DFT results

CsLi2BrCl2 (Cmcm) was studied in r²SCAN + SOC, where its spin splitting ΔEVB equals 0.00 meV, its linear spin-splitting coefficient for holes equals 0.00 eV Å, its CB spin splitting equals 0.00 meV and its spin-splitting parameter α of the conduction band equals 0.00 eV Å.
Li1 O4 Rb1 Y2 (Cmcm) was studied in r²SCAN + SOC, where its spin splitting ΔEVB equals 0.00 meV, its linear spin-splitting coefficient for holes equals 0.00 eV Å, its CB spin splitting equals 0.00 meV and its spin-splitting parameter α of the conduction band equals 0.00 eV Å.
Cu1 La5 S8 (I4̄) was studied in r²SCAN + SOC, where its spin splitting ΔEVB equals 1 meV and its CB spin splitting equals 0.00 meV.
Within r²SCAN + SOC, Ag1 Ca1 I1 Se1 (R3̄m) is found to have a spin splitting ΔEVB of 0.00 meV, a linear spin-splitting coefficient for holes of 0.00 eV Å, a CB spin splitting of 0.00 meV and a spin-splitting parameter α of the conduction band of 0.00 eV Å.
Within r²SCAN + SOC, Mo3 Se4 Te2 (P3m1) is found to have a spin splitting ΔEVB of 200 meV and a CB spin splitting of 11 meV.
Within r²SCAN + SOC, C₁₆H₂₈Cl₂N₄PdS₂ (P1̄) is found to have a spin splitting ΔEVB of 0.00 meV, a linear spin-splitting coefficient for holes of 0.00 eV Å, a CB spin splitting of 0.00 meV and a spin-splitting parameter α of the conduction band of 0.00 eV Å.
Within r²SCAN + SOC, lithium perchlorate (Pnma) is found to have a spin splitting ΔEVB of 0.00 meV, a linear spin-splitting coefficient for holes of 0.00 eV Å, a CB spin splitting of 0.00 meV and a spin-splitting parameter α of the conduction band of 0.00 eV Å.
Cl6 Pd1 Tl2 (Fm3̄m) was studied in r²SCAN + SOC, where its spin splitting ΔEVB equals 0.00 meV, its linear spin-splitting coefficient for holes equals 0.00 eV Å, its CB spin splitting equals 0.00 meV and its spin-splitting parameter α of the conduction band equals 0.00 eV Å.
Y2CuScTe5 (Cmc21) was studied in r²SCAN + SOC, where its spin splitting ΔEVB equals 29 meV, its linear spin-splitting coefficient for holes equals 0.70 eV Å and its CB spin splitting equals 0.00 meV.
N1 S1 Ta1 (R3̄m) was studied in r²SCAN + SOC, where its spin splitting ΔEVB equals 0.00 meV, its linear spin-splitting coefficient for holes equals 0.00 eV Å, its CB spin splitting equals 0.00 meV and its spin-splitting parameter α of the conduction band equals 0.00 eV Å.
Within r²SCAN + SOC, C17H15N3O4S (P-1) is found to have a spin splitting ΔEVB of 0.00 meV, a linear spin-splitting coefficient for holes of 0.00 eV Å, a CB spin splitting of 0.00 meV and a spin-splitting parameter α of the conduction band of 0.00 eV Å.
Cs3NpO4(OH)2·3H2O (C2/c) was studied in r²SCAN + SOC, where its spin splitting ΔEVB equals 0.00 meV, its linear spin-splitting coefficient for holes equals 0.00 eV Å, its CB spin splitting equals 0.00 meV and its spin-splitting parameter α of the conduction band equals 0.00 eV Å.
Ba5Sb3F (I4/mcm) was studied in r²SCAN + SOC, where its spin splitting ΔEVB equals 0.00 meV, its linear spin-splitting coefficient for holes equals 0.00 eV Å, its CB spin splitting equals 0.00 meV and its spin-splitting parameter α of the conduction band equals 0.00 eV Å.
LiTlAg2Br6 (R3) was studied in r²SCAN + SOC, where its spin splitting ΔEVB equals 7 meV, its linear spin-splitting coefficient for holes equals 0.09 eV Å and its CB spin splitting equals 0.00 meV.
Within r²SCAN + SOC, BeAl2Po4 (I-4) is found to have a spin splitting ΔEVB of 16 meV, a linear spin-splitting coefficient for holes of 0.97 eV Å, a CB spin splitting of 19 meV and a spin-splitting parameter α of the conduction band of 1.1 eV Å.
lutetium scandate (P6₃cm) was studied in r²SCAN + SOC, where its spin splitting ΔEVB equals 0.00 meV and its CB spin splitting equals 0.00 meV.